First-principles data

tetragonal AgCuHgSiSe4 (I-4, no. 82), magnesium at the copper position | r2SCAN with HSE06 band edges (remark: further charges may be stable) | trap level Et − Ev (0/+): 0.84 eV | trap depth Ec − Et (0/+): 0.01 eV
monoclinic hafnia (P2_1/c, no. 14), vacant oxygen site adjacent to sulfur at the oxygen position | HSE06 (remark: S_O–v_O(+8) is lower with its parts further apart; S_O–v_O(+8) has rearranged away from the named sites; S_O–v_O(+8) may not be converged; S_O–v_O(+6) is lower with its parts further apart; S_O–v_O(+6) has rearranged away from the named sites; S_O–v_O(+6) may not be converged; the host may rearrange around S_O–v_O(+6); the host may rearrange around S_O–v_O(+8); a level of S_O–v_O may be missing) | trap level Et − Ev (6+/8+): 0.61 eV | trap depth Ec − Et (6+/8+): 5.07 eV
CaAl2O4 (P21/m), interstitial Al | r2SCAN with HSE06 band edges | trap level Et − Ev (-/0): 6.58 eV | trap depth Ec − Et (-/0): 0.30 eV
LaGeBO5 (P31), O vacancy, site 3a at 0.01 0.06 0.11 | DD-RSH-CAM (remark: further charges may be stable) | trap level Et − Ev (0/2+): 5.74 eV | trap depth Ec − Et (0/2+): 2.20 eV
tetragonal Ag2BeGeS4 (I-4, no. 82), sulfur-on-germanium antisite | HSE06 | trap level Et − Ev (+/2+): 0.09 eV | trap depth Ec − Et (+/2+): 2.57 eV | trap level Et − Ev (0/+): 1.18 eV | trap depth Ec − Et (0/+): 1.48 eV | trap level Et − Ev (-/0): 1.20 eV | trap depth Ec − Et (-/0): 1.45 eV
15R-zinc sulphide (R3m, no. 160), sulfur-on-zinc antisite, Wyckoff site 3a, x = 0, y = 0, z = 0 | HSE06 (remark: further charges may be stable) | trap level Et − Ev (+/2+): 0.01 eV | trap depth Ec − Et (+/2+): 3.41 eV | trap level Et − Ev (0/+): 0.64 eV | trap depth Ec − Et (0/+): 2.78 eV | trap level Et − Ev (2-/0): 2.07 eV | trap depth Ec − Et (2-/0): 1.35 eV
zincblende SiGe (F-43m, no. 216), vacant silicon site adjacent to arsenic at the silicon position, compositionally ordered alloy | HSE06 (remark: As_Si–v_Si(+1) can rearrange into a lower defect; As_Si–v_Si(0) can rearrange into a lower defect) | trap level Et − Ev (0/+): 0.11 eV | trap depth Ec − Et (0/+): 0.99 eV
tetragonal Sn2O(SO4) (tin(II) oxysulfate) (P-42_1c, no. 114), carbon at the oxygen position, site multiplicity 8, Wyckoff letter e, coordinates 0.17 0.19 0.65 | DD-RSH-CAM | trap level Et − Ev (2-/-): 2.99 eV | trap depth Ec − Et (2-/-): 2.83 eV
cubic Bi12SnO20 (bismuth tin oxide) (I23, no. 197), vacant oxygen site, Wyckoff 8c, x = 0.19, y = 0.19, z = 0.19 | HSE06 (remark: further charges may be stable) | trap level Et − Ev (0/2+): 2.50 eV | trap depth Ec − Et (0/2+): 1.01 eV
tetragonal MgCdTe2 (magnesium cadmium telluride) (I-42d, no. 122), fluorine at the tellurium position | r2SCAN+rVV10 with HSE06 band edges | trap level Et − Ev (-/+): 1.53 eV | trap depth Ec − Et (-/+): 0.92 eV
monoclinic ZrSi2O6 (C2/c, no. 15), aluminum at the zirconium position | r2SCAN with HSE06 band edges | trap level Et − Ev (-/0): 1.53 eV | trap depth Ec − Et (-/0): 5.26 eV
MgCd2S3 (Imm2), S on Cd's site | r2SCAN with HSE06 band edges | trap level Et − Ev (2-/-): 2.31 eV | trap depth Ec − Et (2-/-): 0.46 eV